Computed values

Formula, Case, Functional, Remark, Result
amorphous In-Ga oxide (In:Ga = 1:5), "O atom (neighbours Ga at 1.88 Å (which has 4 O), Ga at 1.91 Å (4 O), In at 2.14 Å (5 O)), defect-free, quenched sample 8, 1 eV broadening, energy scale calibrated to ZnO's measured peak", r2SCAN with half a core hole, such values missed their lab check; a learned potential made the glass, onset of the O K-edge absorption (where the cross-section reaches 0.25 Mb) 532.51 eV; centroid of the O K-edge absorption (over 528 to 548 eV) 538.80 eV; peak energy of the O K-edge absorption (1st of 2 peaks) 534.9 eV; peak energy of the O K-edge absorption (2nd of 2 peaks) 538.2 eV
a-In–Ga–Zn–O with cation ratio In:Ga:Zn = 2:1:2, "O atom (neighbours Ga at 1.84 Å (which has 4 O), Zn at 1.87 Å (3 O), Zn at 1.91 Å (4 O); 3.33 Å from the defect) at an O vacancy (charge 0; the missing O was bonded to 2 In and 1 Zn; nearest metals In at 1.9 Å, Zn at 2.3 Å, Zn at 2.6 Å, In at 2.7 Å and Zn at 3.2 Å), broadening width 1 eV, energies corrected to reproduce the experimental peak in ZnO", r2SCAN with a full core hole, such values missed their lab check; a learned potential made the glass; it may ionize in a larger cell, onset of the O K-edge absorption (where the cross-section reaches 0.25 Mb) 532.12 eV; centroid of the O K-edge absorption (over 528 to 548 eV) 538.92 eV; peak energy of the O K-edge absorption (1st of 5 peaks) 534.1 eV; peak energy of the O K-edge absorption (2nd of 5 peaks) 535.7 eV; peak energy of the O K-edge absorption (3rd of 5 peaks) 537.7 eV; peak energy of the O K-edge absorption (4th of 5 peaks) 540.0 eV